First-principles data

| compound | symmetry | case | functional | remark | result | measured |
|---|---|---|---|---|---|---|
| CdPb2Se2Te | Immm, orthorhombic | - | DFT-PBEsol | - | bulk modulus 54 GPa | - |
| Ruddlesden-Popper Mn2O7Sr3 | - | neutral oxygen vacancy (V_O) (site 3 of 3), supercell size: 48 atoms | DFT-r2SCAN | not the ground state | average nearest-neighbor outward relaxation at the defect site 0.059 Å; maximum host-atom displacement 0.184 Å | - |
| Sc4C2SSe | P-6m2 | (11-20) surface, 8.6 Å film | DFT-PBEsol | - | E_vac − E_CBM 3.93 eV | - |
| BiBrCa4Te2 | I4/mmm, tetragonal | - | DFT-PBEsol | - | C13 13.21 GPa; C33 67.81 GPa; C44 16.09 GPa; VRH Poisson's ratio 0.242; vL (polycrystal) 3.721 km/s; transverse elastic wave velocity in the polycrystal 2.170 km/s | - |
| HfIn2 | P4/mmm, tetragonal | neutral hafnium interstitial (Hf_i), 24-site supercell, μ_Hf at the Hf-rich limit | r2SCAN+D3(BJ) | - | defect formation enthalpy ΔHf 0.57 eV | - |
| MgO3Si post-perovskite | Cmcm, orthorhombic | (110) facet, 7.7 Å thick layer | HISS | - | calculated bandgap 5.42 eV | bulk MgO3Si (enstatite, Pbca): band gap 8.8 eV (300 K, normal-incidence specular reflectance) |
| Ta5TiW6 | Immm, orthorhombic | (001) facet, 6.8 Å thick layer | DFT-HSE06 | - | DOS within ~0.2 eV of EF 0.802 states/eV per atom | - |
| AlZr4 | I4/m, tetragonal | (001) facet, 4.2 Å thick layer | DFT-r2SCAN | - | specific surface energy 1.47 J/m^2 | - |
| BaLiCuAs2 | P4/nmm | - | DFT-HSE06 | - | DOS within ~0.4 eV of EF 0.304 states/eV per atom | - |
| C4Mo2SiTi | P3m1, trigonal | neutral titanium vacancy (V_Ti), 32-site supercell, all Δμ = 0 relative to the elemental phases | r2SCAN+D3(BJ)-ATM | - | defect formation enthalpy ΔHf 5.72 eV | - |
| BiLi3O4 | P2/c, monoclinic | fluorine incorporated on the oxygen sublattice (F_O) (6-fold site), x_F = 12.5% | r2SCAN+D3(BJ) | - | total spin moment per cell 0.985 μ_B; maximum local spin moment 0.235 μ_B | - |
| CrMo2C2 | C2/m | - | HSE12 | - | DOS within ~0.4 eV of EF 0.315 states/eV per atom; near-EF spin polarization -19.81 %; maximum local spin moment 2.474 μ_B | - |
| FeAl6Si2 | P-62m | - | DFT-PBEsol | - | lowest optical-branch frequency at the BZ center (negative for an imaginary mode) 147.1 cm^-1 | - |
| beta-AuTi3 | Pm-3n, cubic | molybdenum incorporated on the gold sublattice (Mo_Au), x_Mo = 12.5% | optB88-vdW | - | DOS within ~0.4 eV of EF 1.238 states/eV per atom | - |
| h-BaO3Ti | - | bismuth incorporated on the titanium sublattice (Bi_Ti) (site 1 of 2), site fraction 1/6 | BEEF-vdW | - | total spin moment per cell 0.961 μ_B; maximum local spin moment 0.167 μ_B | - |
| Ag4Cu3 | R-3m, rhombohedral | neutral nitrogen interstitial defect (N_i), 28-site supercell, μ_Cu at the Cu-rich limit | PET-OMAD-S (machine-learned potential) | - | defect formation enthalpy ΔHf 0.85 eV | - |
| H4KMgRb | I4mm, tetragonal | (100) facet, 4.1 Å thick layer | DFT-PBEsol | - | calculated bandgap 2.83 eV | - |
| Al3CuY2 | P3m1, trigonal | - | DFT-r2SCAN | - | DOS within ~0.4 eV of EF 0.432 states/eV per atom | - |
| MnSi2 | I4/mmm, tetragonal | (001) facet, 3.7 Å thick layer | DFT-PBEsol | - | specific surface energy 2.32 J/m^2 | - |
| BiHO6Se2 | Cc, monoclinic | 2D slab, 1-layer slab | r2SCAN+D3(BJ) | doubtful | E_vac − E_CBM 1.92 eV | - |
| Ag2S6TeV3 | P-62m, hexagonal | (10-10) facet, 4.7 Å thick layer | DFT-HSE06 | doubtful | work function φ 5.38 eV | - |
| CNTaW | P-6m2, hexagonal | (11-20) facet, 4.4 Å thick layer | r2SCAN+SOC | doubtful: it includes the strain energy of another functional's geometry | specific surface energy 3.42 J/m^2 | - |
| Zr2Se | P63/mmc | S substituting for Se, 1 in 8 | DFT-PBEsol | - | DOS within ~0.4 eV of EF 0.608 states/eV per atom | - |
| YB2C | Pbam | S substituting for B (next to 1 B and 2 C), 1 in 16 | DFT-r2SCAN | - | cell length a 6.904 Å; lattice constant b 6.826 Å; lattice parameter c 3.772 Å; avg. dopant–NN distance (3 neighbors) 1.995 Å; ΔV/V (per-atom volumes) 3.265 % | - |